DFT results

Calculations on GaAs (gallium arsenide) (biaxially strained by -4.5% in the (001) plane) with GFN1-xTB (tight binding) yield an E$_{strained}$ − E$_{unstrained}$ of 28.45 meV per atom and a mean in-plane stress (negative in compression) of -4.537 GPa.